Simulation summary

With HISS, we obtain for ZnIn3AsS4 (space group P1) an average electron effective mass of 0.20 m_e.

Calculations on Ba2CaSe3 (space group P-3m1) with PBEsol yield an average electron effective mass of 0.39 m_e.